{"formula": "wurtzite GaN", "case": "Hf_i migration, 4+ charge state", "xc": "RPA+ on HSE06's orbitals", "remark": "In r2SCAN a form with the displaced host atom further from the guest, or the host further rearranged, lies up to 0.2 eV below the lowest compact form; this method missed its lab check", "migration energy within the (0 0 1) plane [eV]": 1.78}
{"formula": "KUO2(NO3)3", "sg": "C2/c", "case": "K vacancy (V_K) diffusion, ion charge: 1, path: the easiest", "xc": "HSE06 on a learned potential's paths", "migration energy [eV]": 1.28}
{"formula": "SnTe", "sg": "Pnma", "case": "Te vacancy (V_Te) diffusion, ion charge: -2, path: the easiest", "xc": "r2SCAN+rVV10 on a learned potential's paths", "migration energy [eV]": 0.51}
{"formula": "orthorhombic ZnGeN2", "sg": "Pna21", "case": "Zn migration by the interstitial mechanism, charge: 2, path: the easiest", "xc": "r2SCAN on a learned potential's paths", "migration energy [eV]": 0.16}
{"formula": "rutile TiO2", "case": "W_i migration, 6+ charge state", "xc": "r2SCAN", "migration barrier within the (0 0 1) plane [eV]": 1.41, "upper bound for the barrier height of long-range 3-D migration [eV]": 1.94}
{"formula": "Ti2C", "sg": "Fd-3m", "case": "Ti migration by the vacancy mechanism, path: the easiest", "xc": "r2SCAN on a learned potential's paths", "migration energy [eV]": 2.51}
{"formula": "β-Si3N4", "case": "Al_i migration, 1+ charge state", "xc": "r2SCAN", "E_mig along [0 0 1] [eV]": 0.58}
{"formula": "GeO2", "sg": "P3121", "case": "Ni migration by the interstitial mechanism, α-quartz, charge +2, unpaired electrons: 2", "xc": "r2SCAN", "E_mig along [0 0 1] [eV]": 0.16, "upper bound for the barrier height of long-range 3-D migration [eV]": 1.35}
{"formula": "zinc-blende BN", "case": "Ru_i migration, 2+ charge state", "xc": "r2SCAN", "remark": "this method missed its lab check", "energy barrier for migration in three dimensions [eV]": 3.70}
{"formula": "fluorite-type CaF2", "case": "Pt_i migration, 2+ charge state", "xc": "r2SCAN", "3D migration energy barrier E_m [eV]": 2.00}
{"formula": "diamond-cubic Ge", "case": "Cl_i migration, 1+ charge state", "xc": "r2SCAN", "3D migration energy barrier E_m [eV]": 1.77}
{"formula": "AlAs", "sg": "F-43m", "case": "Br migration by the interstitial mechanism, zinc-blende, charge -1", "xc": "HSE06", "3D migration energy barrier E_m [eV]": 0.74}
{"formula": "wurtzite AlN", "case": "Pd_i migration, neutral charge state", "xc": "RPA+ on r2SCAN's orbitals", "remark": "this method missed its lab check", "migration energy within the (0 0 1) plane [eV]": 1.18}
{"formula": "corundum Al2O3", "case": "Ag_i migration, 2+ charge state, unpaired electrons: 1", "xc": "RPA+ on HSE06's orbitals", "remark": "this method missed its lab check", "energy barrier for migration in three dimensions [eV]": 2.11}
{"formula": "polar orthorhombic HfO2", "case": "Ni_i migration, neutral charge state", "xc": "HSE06", "E_mig along [0 0 1] [eV]": 0.93}
{"formula": "fcc Cu", "case": "migration of the Ag_Cu–V_Cu pair", "xc": "r2SCAN", "3D migration energy barrier E_m [eV]": 0.81, "highest TS energy among impurity hops [eV]": 0.62, "Arrhenius activation energy for diffusion [eV]": 1.82, "energy of vacancy formation [eV]": 1.18, "dopant–vacancy binding energy (positive for a bound pair) [eV]": 0.16, "expt.": "Cu (Fm-3m): activation energy of diffusion = 2.02 eV (for Ag, at 0.78-0.99 of melting point)"}
{"formula": "ordered ferroelectric Hf0.5Zr0.5O2", "case": "C_i migration, 2- charge state", "xc": "HSE06", "remark": "this method missed its lab check", "migration energy E_m parallel to [1 0 0] [eV]": 1.45}
{"formula": "rhombohedral YOF", "case": "Sb_i migration, 1- charge state", "xc": "r2SCAN", "remark": "In r2SCAN the search met a form with two or more host atoms on other elements' sites, 1.8 eV under the path's top", "migration barrier within the (0 0 1) plane [eV]": 1.77, "upper bound for the barrier height of long-range 3-D migration [eV]": 1.96}
{"formula": "3C-SiC", "case": "Al_i migration, 3+ charge state", "xc": "r2SCAN", "remark": "this method missed its lab check", "energy barrier for migration in three dimensions [eV]": 3.07}
{"formula": "orthorhombic CaTiO3", "case": "Ca vacancy (V_Ca) diffusion, ion charge: 2, path: the easiest", "xc": "r2SCAN on a learned potential's paths", "migration energy [eV]": 2.99}
{"formula": "ZnO", "sg": "P63mc", "case": "Ru migration by the interstitial mechanism, wurtzite, charge +3, unpaired electrons: 1", "xc": "r2SCAN", "remark": "The search reached its limit of time before it had tried every likely hop, so a lower path is likelier than usual", "3D migration energy barrier E_m [eV]": 1.25}
{"formula": "Cu2O", "sg": "Pn-3m", "case": "As migration by the interstitial mechanism, cuprite, charge +1", "xc": "r2SCAN", "remark": "The lowest form's or the saddle's largest moves, in the smaller cell and then in HSE06, add up to over 0.8 Å, so HSE06's value is less sure", "3D migration energy barrier E_m [eV]": 0.55}
{"formula": "ordered Ga0.5Al0.5P", "sg": "I-42d", "case": "Al vacancy (V_Al) diffusion, ion charge: 3, path: the easiest", "xc": "r2SCAN on a learned potential's paths", "migration energy [eV]": 1.80}
{"formula": "zinc-blende BAs", "case": "Al_i migration, 3+ charge state", "xc": "CCSD(T) embedded in RPA+", "remark": "The region's orbitals weren't clearly set apart from the rest in both structures, so the two regions may not be alike; The program warned of embedding_orbital_count_uncertain; this method missed its lab check", "energy barrier for migration in three dimensions [eV]": 2.10}
{"formula": "Si2N2O", "case": "C migration by the interstitial mechanism, orthorhombic, charge 0", "xc": "r2SCAN", "remark": "At the highest saddle the closed shell isn't the lowest electronic state; this method missed its lab check", "energy barrier for migration in three dimensions [eV]": 3.58}
{"formula": "zircon-type ZrSiO4", "case": "Ni_i migration, neutral charge state", "xc": "RPA+ on r2SCAN's orbitals", "remark": "this method missed its lab check", "migration energy E_m parallel to [0 0 1] [eV]": 0.03}
{"formula": "In2O3", "case": "He migration by the interstitial mechanism, bixbyite, charge 0", "xc": "HSE06", "remark": "this method missed its lab check", "energy barrier for migration in three dimensions [eV]": 0.92}
{"formula": "Rh2CoSb", "sg": "I4/mmm", "case": "Rh vacancy (V_Rh) diffusion, path: the easiest", "xc": "r2SCAN on a learned potential's paths", "migration energy [eV]": 2.02}
{"formula": "Ga2O3", "case": "N migration by the interstitial mechanism, β-phase, charge +3", "xc": "RPA+ on HSE06's orbitals", "remark": "this method missed its lab check", "migration energy E_m parallel to [0 1 0] [eV]": 0.64}
{"formula": "zinc-blende GaP", "case": "Mn_i migration, 2+ charge state, unpaired electrons: 5", "xc": "r2SCAN", "3D migration energy barrier E_m [eV]": 0.92}
{"formula": "zinc-blende ZnSe", "case": "He_i migration, neutral charge state", "xc": "r2SCAN", "remark": "this method missed its lab check", "energy barrier for migration in three dimensions [eV]": 0.65}
{"formula": "ZnS", "sg": "F-43m", "case": "Br migration by the interstitial mechanism, zinc-blende, charge +1", "xc": "HSE06", "3D migration energy barrier E_m [eV]": 0.86}